Computed values

HSE06 with spin–orbit coupling run on LiReO2F4 in P-421m, electrons (remark: The electrons are so heavy that they may hop rather than move in bands, which the calculation assumes) finished: Seebeck coefficient α for a doping density of 1e+18/cm³ at 600 K = -862 μV K⁻¹, Seebeck coefficient α for a doping density of 1e+19/cm³ at 600 K = -664 μV K⁻¹, Seebeck coefficient α for a doping density of 1e+20/cm³ at 600 K = -465 μV K⁻¹, Seebeck coefficient α for a doping density of 1e+21/cm³ at 600 K = -265 μV K⁻¹
HSE06 with spin–orbit coupling run on SrTe3O8 in P42/m, holes finished: Seebeck coefficient α for a doping density of 1e+18/cm³ at 600 K = 700 μV K⁻¹, Seebeck coefficient α for a doping density of 1e+19/cm³ at 600 K = 502 μV K⁻¹, Seebeck coefficient α for a doping density of 1e+20/cm³ at 600 K = 304 μV K⁻¹, Seebeck coefficient α for a doping density of 1e+21/cm³ at 600 K = 114 μV K⁻¹
r2SCAN with spin–orbit coupling run on orthorhombic Ca1 Se3 Sn2 in No. 71, hole carriers (remark: The undoped crystal's own electrons and holes change the coefficient by 10 μV/K or more up to 10¹⁹ per cm³ at 900 K, and the second set's often at heavier doping and lower temperature too. Those values hang on the gap, and on giving electrons and holes the same relaxation time. r2SCAN usually makes a gap too narrow. HSE06 gives these bands a gap of 0.72 eV) finished: Seebeck coefficient α for a doping density of 1e+18/cm³ at 600 K = 425 μV K⁻¹, Seebeck coefficient α for a doping density of 1e+19/cm³ at 600 K = 246 μV K⁻¹, Seebeck coefficient α for a doping density of 1e+20/cm³ at 600 K = 116 μV K⁻¹, Seebeck coefficient α for a doping density of 1e+21/cm³ at 600 K = 78 μV K⁻¹
r2SCAN with spin–orbit coupling run on tetragonal F6 In1 K1 Rb2 in No. 87, conduction-band electrons finished: Seebeck coefficient α for a doping density of 1e+18/cm³ at 600 K = -511 μV K⁻¹, Seebeck coefficient α for a doping density of 1e+19/cm³ at 600 K = -315 μV K⁻¹, Seebeck coefficient α for a doping density of 1e+20/cm³ at 600 K = -137 μV K⁻¹
r2SCAN with spin–orbit coupling run on rhombohedral Ag3 La1 S3 in No. 148, conduction-band electrons finished: Seebeck coefficient α for a doping density of 1e+18/cm³ at 600 K = -426 μV K⁻¹, Seebeck coefficient α for a doping density of 1e+19/cm³ at 600 K = -235 μV K⁻¹, Seebeck coefficient α for a doping density of 1e+20/cm³ at 600 K = -85 μV K⁻¹
r2SCAN with spin–orbit coupling run on α-MgCl2 in R-3m, holes finished: Seebeck coefficient α for a doping density of 1e+18/cm³ at 600 K = 714 μV K⁻¹, Seebeck coefficient α for a doping density of 1e+19/cm³ at 600 K = 516 μV K⁻¹, Seebeck coefficient α for a doping density of 1e+20/cm³ at 600 K = 320 μV K⁻¹, Seebeck coefficient α for a doping density of 1e+21/cm³ at 600 K = 145 μV K⁻¹
r2SCAN with spin–orbit coupling run on Bi2MgPtO6 in P21/c, electrons finished: Seebeck coefficient α for a doping density of 1e+18/cm³ at 600 K = -665 μV K⁻¹, Seebeck coefficient α for a doping density of 1e+19/cm³ at 600 K = -467 μV K⁻¹, Seebeck coefficient α for a doping density of 1e+20/cm³ at 600 K = -273 μV K⁻¹, Seebeck coefficient α for a doping density of 1e+21/cm³ at 600 K = -106 μV K⁻¹
HSE06 with spin–orbit coupling run on monoclinic Ba3 S8 Ta2 in No. 10, conduction-band electrons finished: Seebeck coefficient α for a doping density of 1e+18/cm³ at 600 K = -500 μV K⁻¹, Seebeck coefficient α for a doping density of 1e+19/cm³ at 600 K = -304 μV K⁻¹, Seebeck coefficient α for a doping density of 1e+20/cm³ at 600 K = -130 μV K⁻¹, Seebeck coefficient α for a doping density of 1e+21/cm³ at 600 K = -15 μV K⁻¹
HSE06 with spin–orbit coupling run on orthorhombic Bi1 F1 O6 Ta2 in No. 74, conduction-band electrons finished: Seebeck coefficient α for a doping density of 1e+18/cm³ at 600 K = -585 μV K⁻¹, Seebeck coefficient α for a doping density of 1e+19/cm³ at 600 K = -389 μV K⁻¹, Seebeck coefficient α for a doping density of 1e+20/cm³ at 600 K = -212 μV K⁻¹, Seebeck coefficient α for a doping density of 1e+21/cm³ at 600 K = -101 μV K⁻¹
r2SCAN with spin–orbit coupling run on orthorhombic Ag1 Na2 Sb1 in No. 63, hole carriers (remark: The undoped crystal's own electrons and holes change the coefficient by 10 μV/K or more up to 10¹⁸ per cm³ at 900 K, and the second set's often at heavier doping and lower temperature too. Those values hang on the gap, and on giving electrons and holes the same relaxation time. r2SCAN usually makes a gap too narrow. HSE06 gives these bands a gap of 0.99 eV) finished: Seebeck coefficient α for a doping density of 1e+18/cm³ at 600 K = 606 μV K⁻¹, Seebeck coefficient α for a doping density of 1e+19/cm³ at 600 K = 411 μV K⁻¹, Seebeck coefficient α for a doping density of 1e+20/cm³ at 600 K = 239 μV K⁻¹, Seebeck coefficient α for a doping density of 1e+21/cm³ at 600 K = 124 μV K⁻¹
r2SCAN with spin–orbit coupling run on monoclinic Ag1 O7 Sc1 V2 in No. 5, hole carriers finished: Seebeck coefficient α for a doping density of 1e+18/cm³ at 600 K = 729 μV K⁻¹, Seebeck coefficient α for a doping density of 1e+19/cm³ at 600 K = 531 μV K⁻¹, Seebeck coefficient α for a doping density of 1e+20/cm³ at 600 K = 334 μV K⁻¹, Seebeck coefficient α for a doping density of 1e+21/cm³ at 600 K = 144 μV K⁻¹
r2SCAN with spin–orbit coupling run on monoclinic Ca2 N3 V1 in No. 15, conduction-band electrons finished: Seebeck coefficient α for a doping density of 1e+18/cm³ at 600 K = -726 μV K⁻¹, Seebeck coefficient α for a doping density of 1e+19/cm³ at 600 K = -528 μV K⁻¹, Seebeck coefficient α for a doping density of 1e+20/cm³ at 600 K = -330 μV K⁻¹, Seebeck coefficient α for a doping density of 1e+21/cm³ at 600 K = -139 μV K⁻¹